Computed values

monoclinic (P21/c) ZrO2 with Mg on 3.12% of the cation sites and Ta on 6.25% of the cation sites, stress-free, one quasi-random Zr29Ta2MgO64 cell; HSE06 on r2SCAN+rVV10 geometries (remark: not checked against measurements); shift of the highest occupied level from its position in the polar Pca2_1 phase, using anion alignment: -0.02 eV; E_CBM − E_CBM(polar Pca21 phase), aligned at the anions: -0.17 eV
tetragonal (P42/nmc) phase of Hf0.5Zr0.5O2 with cation-site Y on 6.25% of cation sites and anion-site H on 3.12% of anion sites, stress-free, one quasi-random Hf15Zr15Y2O62H2 cell; HSE06 on r2SCAN+rVV10 geometries (remark: not checked against measurements); shift of the highest occupied level from its position in the polar Pca2_1 phase, using anion alignment: 0.17 eV; E_CBM − E_CBM(polar Pca21 phase), aligned at the anions: 0.03 eV